First-principles data

We ran revPBE on the (110) surface of tetragonal TaRuCoAl (P4mm) (6.6 Å thick film) and found that its work function is 4.57 eV.